Calculated properties

Cu4In3Sn3Sb2 (R3m); MACE-MPA-0 (machine-learned potential); lowest optical phonon frequency at Γ (imaginary shown as negative) 26.70 cm⁻¹
LaIrPd (Imma); PET-MAD-S 1.6 (machine-learned potential); lowest optical phonon frequency at Γ (imaginary shown as negative) 41.69 cm⁻¹
PNi2GaO6 (R3); MACE-MPA-0 (machine-learned potential); lowest optical phonon frequency at Γ (imaginary shown as negative) 158.2 cm⁻¹
Zr3CuN (Cmcm); DFT-PBEsol; lowest optical phonon frequency at Γ (imaginary shown as negative) 90.85 cm⁻¹